## Fr2KI3 in #164
r2SCAN+rVV10 results
conduction-band density-of-states effective mass: 0.33 m_0
effective density of states at the conduction band edge at 300 K: 4.7e+18 cm⁻³
CB1–CB2 separation: 1.22 eV
mh*: 4.2 m_0
mdh*: 5.5 m_0
Nv at 300 K: 3.2e+20 cm⁻³

## Rb4CaF6 in #167
r²SCAN results
E_hull: 18 meV atom⁻¹
cohesive energy of the solid: 4.18 eV/atom
theoretical density: 3.69 g/cc

## ordered ScGa4.5Al0.5 in #123
r²SCAN results
interband imaginary permittivity ε″ at 3 eV: 14
interband imaginary permittivity ε″ at 5 eV: 5.4

## C4H12F6N10Si in #2
r2SCAN+rVV10 results
pressure coefficient of the band gap dE_g/dP: -28.2 meV/GPa
calculated volumetric deformation potential of the energy gap: 0.68 eV
calculated hydrostatic deformation potential of the lowest direct gap (dE/d ln V): 0.68 eV
bulk modulus: 24.2 GPa

## FrKAu2 in #38
r2SCAN shifted to the HSE06 gap results
long-wavelength refractive index: 3.60
ion-clamped dielectric constant: 12.9
index of refraction at 589 nm: 2.64
birefringence Δn at long wavelengths: 1.178
birefringence at 589 nm: 0.378
photon energy at which the direct absorption coefficient reaches 1 μm⁻¹: 0.31 eV

## CsRb14Tl27 in #189
r²SCAN results
D(EF): 0.40 per eV per atom

## Rh2VAl in #123
r²SCAN results
maximum ρλ over the transport axes: 19.9 ×10⁻¹⁶ Ω m²

## MgRh2ZnGa2 in P-3m1
r²SCAN results
magnesium electric field gradient (Vzz): -0.24 ×10²¹ V/m²
ηQ(Mg): 0.00
absolute value of eQV_zz/h at the magnesium nucleus: 1.17 MHz
position of the highest-frequency peak in the magnesium NQR spectrum: 0.352 MHz
rhodium electric field gradient (Vzz): 1.42 ×10²¹ V/m²
ηQ(Rh): 0.00

## LaMg2Ni2 in I4/mmm
r²SCAN results
interband imaginary permittivity ε″ at 0.5 eV: 112
interband imaginary permittivity ε″ at 0.75 eV: 48
interband imaginary permittivity ε″ at 1 eV: 22
interband imaginary permittivity ε″ at 1.25 eV: 23
interband imaginary permittivity ε″ at 1.5 eV: 25
interband imaginary permittivity ε″ at 2 eV: 20

## C12H12O4 in #2
r2SCAN+rVV10 results
E_hull: 235 meV atom⁻¹
cohesive energy of the solid: 4.98 eV/atom
theoretical density: 1.48 g/cc

## Pb5H2Cl12 in #2
r2SCAN+rVV10 results
formation energy: -1.2 eV/atom

## CaYBi in #139
r2SCAN+rVV10 results
saturation magnetization: 0.082 T
Fermi-level spin polarization: 56 %